With r2SCAN, we obtain for In2Cs3I5 (C2/m, No. 12) a formation energy per atom of -1.37 eV per atom. With vdW-DF2, we obtain for Zn4Au4MgLiBa2 (C2/m, No. 12) (remark: doubtful: it includes the strain energy of another functional's geometry) a formation energy per atom of -0.58 eV per atom. With PET-OMat-S (machine-learned potential), we obtain for GaAuZr2 (P4/mmm, No. 123) a formation energy per atom of -0.55 eV per atom. With HSE06, we obtain for Na2KAs (Fm-3m, No. 225) a formation energy per atom of -0.43 eV per atom.